Calculated properties

According to DFT-r2SCAN, a (001) slab of La₅Sb₂Te₂ (space group #139) (slab: large) has an adsorption energy of H by r2SCAN of 0.04 eV, an adsorption energy of CO by r2SCAN of -0.66 eV and an adsorption energy of H less that of CO by r2SCAN of 0.70 eV.
At the DFT-r2SCAN level, a (031) slab of NiIr₂Pt₆ (space group #71) (slab: large) shows an adsorption energy of H by r2SCAN of -0.70 eV, an adsorption energy of O by r2SCAN of 0.45 eV and an adsorption energy of H less that of O by r2SCAN of -1.15 eV.
At the DFT-r2SCAN level, a (001) slab of ThSi (space group #141) (slab: large) shows an adsorption energy of H by r2SCAN of -0.74 eV, an adsorption energy of N by r2SCAN of -2.02 eV and an adsorption energy of H less that of N by r2SCAN of 1.28 eV.
According to DFT-r2SCAN, a (112̄0) slab of Ta₈N₉ (space group #193) (slab: large) has an adsorption energy of H by r2SCAN of -1.31 eV, an adsorption energy of N by r2SCAN of -1.76 eV and an adsorption energy of H less that of N by r2SCAN of 0.45 eV.
According to DFT-r2SCAN, a (112̄) slab of AgPd₇S₈ (space group #10) (slab: large) has an adsorption energy of H by r2SCAN of -0.30 eV, an adsorption energy of S by r2SCAN of -0.42 eV and an adsorption energy of H less that of S by r2SCAN of 0.12 eV.
At the DFT-r2SCAN level, a (001) slab of Sc₅Hf₆N₁₂ (space group #12) (slab: large) shows an adsorption energy of H by r2SCAN of 0.15 eV.
According to DFT-r2SCAN, a (100) slab of Ti₃TaN₄ (space group #221) (slab: large) has an adsorption energy of H by r2SCAN of -0.49 eV.
At the DFT-r2SCAN level, TiGeSi (space group #63) (slab: large) shows an adsorption energy of H by r2SCAN of -0.04 eV.
According to DFT-r2SCAN, the (0001) surface of Ni18ZnGa11Al6 (space group P-62m) has an adsorption energy of H by r2SCAN of -0.87 eV, an adsorption energy of Cl by r2SCAN of -1.52 eV and an adsorption energy of H less that of Cl by r2SCAN of 0.64 eV.
According to DFT-r2SCAN, a (0001) slab of TaAlB₄ (space group #191) (slab: large) has an adsorption energy of H by r2SCAN of -0.70 eV, an adsorption energy of N by r2SCAN of -0.05 eV and an adsorption energy of H less that of N by r2SCAN of -0.65 eV.
According to DFT-r2SCAN, a (001) slab of TlCu₂Te₂ (space group #139) (slab: large) has an adsorption energy of H by r2SCAN of 0.84 eV.
According to DFT-r2SCAN, the (001) surface of Ru3Al2Ge2 (space group I4/mmm) has an adsorption energy of H by r2SCAN of -0.25 eV, an adsorption energy of CO by r2SCAN of -0.24 eV and an adsorption energy of H less that of CO by r2SCAN of -0.01 eV.
At the DFT-r2SCAN level, a (010) slab of CuAsTe (space group #62) (slab: large) shows an adsorption energy of H by r2SCAN of -0.28 eV.
According to DFT-r2SCAN, a (100) slab of Cu₁₁Au₇Si₂ (space group #12) (slab: large) has an adsorption energy of H by r2SCAN of -0.04 eV, an adsorption energy of O by r2SCAN of 1.86 eV and an adsorption energy of H less that of O by r2SCAN of -1.91 eV.
According to DFT-r2SCAN, a (101̄1) slab of FePt₃Ga₄ (space group #146) (slab: large) has an adsorption energy of H by r2SCAN of -0.05 eV, an adsorption energy of O by r2SCAN of -0.44 eV and an adsorption energy of H less that of O by r2SCAN of 0.38 eV.
According to DFT-r2SCAN, the (001) surface of Ni6SnSb (space group Pmmn) (slab: large) has an adsorption energy of H by r2SCAN of -0.64 eV, an adsorption energy of Cl by r2SCAN of -0.80 eV and an adsorption energy of H less that of Cl by r2SCAN of 0.16 eV.